Computed values

- gas-phase protolysis Nb(N(CH3)2)5 + CH3CH(CH3)OH → Nb(CH3CH(CH3)O)(N(CH3)2)4 + HN(CH3)2: PW6B95-D3(BJ)//ωB97X-D3(BJ) (remark: the same calculation in ωB97M-V missed its lab check on transition metals' reaction enthalpies) reaction enthalpy at 298 K -56.8 kJ/mol
- gas-phase protonolysis Ti(CH₃CH(CH₃)O)4 + HCl → Ti(CH₃CH(CH₃)O)3Cl + CH₃CH(CH₃)OH: r2SCAN-D4//ωB97X-D3(BJ) (remark: the same calculation in ωB97M-V missed its lab check on transition metals' reaction enthalpies) reaction enthalpy at 298 K -30.6 kJ/mol
- gas-phase protolysis WH2Cp2 + CH3SH → WH2(CH3S)Cp + CpH: PW6B95-D3(BJ)//ωB97X-D3(BJ) (remark: the same calculation in ωB97M-V missed its lab check on transition metals' reaction enthalpies) reaction enthalpy at 298 K 160.0 kJ/mol
- gas-phase protolysis Ti(N(CH3)2)2Cl2 + N2H4 → Ti(N(CH3)2)2(NH2NH)Cl + HCl: PW6B95-D3(BJ)//ωB97X-D3(BJ) (remark: the same calculation in ωB97M-V missed its lab check on transition metals' reaction enthalpies) reaction enthalpy at 298 K 58.1 kJ/mol
- gas-phase oxidative addition Ru(Me-amd)2(CO) + CH3CH2I → Ru(Me-amd)2(C2H5)I(CO), Me-amd: N,N'-dimethylacetamidinate: PBE0-D3(BJ)//ωB97X-D3(BJ) (remark: the same calculation in ωB97M-V missed its lab check on transition metals' reaction enthalpies; the path may end in a higher isomer of the product) reaction enthalpy at 298 K -49.8 kJ/mol
- reaction of Si(OCH₃)₄ with CH₃SH to form Si(OCH₃)₃(SCH₃) and CH₃OH in the gas phase: r2SCAN-D4//ωB97X-D3(BJ) reaction enthalpy at 298 K 56.1 kJ/mol
- gas-phase protolysis MgCp2 + HCOOH → Mg(HCOO)Cp + CpH: PW6B95-D3(BJ)//ωB97X-D3(BJ) reaction enthalpy at 298 K -59.1 kJ/mol
- the gas-phase ligand exchange Sc(N(CH3)2)3 + Al(CH3)3 → Sc(N(CH3)2)2(CH3) + Al(N(CH3)2)(CH3)2: r2SCAN-D4//ωB97X-D3(BJ) (remark: not checked against measurements) reaction enthalpy at 298 K 16.6 kJ/mol
- gas-phase addition reaction Ru[C(CH2)3](CO)₂ + SiH₄ → RuH(SiH₃)[C(CH2)3](CO)₂, tmm: trimethylenemethane: r2SCAN-D4//ωB97X-D3(BJ) (remark: the same calculation in ωB97M-V missed its lab check on transition metals' reaction enthalpies; a species has a lower, rearranged form; the bond is only partly broken in the product) reaction enthalpy at 298 K -110.8 kJ/mol
- homogeneous gas reaction RhH(PF₃)₄ + OH → Rh(PF₃)₄ + H₂O (abstraction route): PW6B95-D3(BJ)//ωB97X-D3(BJ) (remark: the same calculation in ωB97M-V missed its lab check on transition metals' reaction enthalpies) reaction enthalpy at 298 K -177.3 kJ/mol
- gas-phase oxidative addition Ir(EtCp)(CO) + HCl → IrH(EtCp)Cl(CO): ωB97M-V//ωB97X-D3(BJ) (remark: this method missed its lab check on transition metals' reaction enthalpies; strong spin-orbit coupling is left out) reaction enthalpy at 298 K -247.5 kJ/mol, Gibbs energy of reaction at 100 °C and 1 bar -184.1 kJ/mol, Gibbs energy of reaction at 200 °C and 1 bar -167.0 kJ/mol, Gibbs energy of reaction at 300 °C and 1 bar -150.0 kJ/mol, Gibbs energy of reaction at 400 °C and 1 bar -133.0 kJ/mol
- the gas-phase ligand exchange WH3(O)F + SiH4 → WH4(O) + SiH3F: PBE0-D3(BJ)//ωB97X-D3(BJ) (remark: not checked against measurements) reaction enthalpy at 298 K 77.5 kJ/mol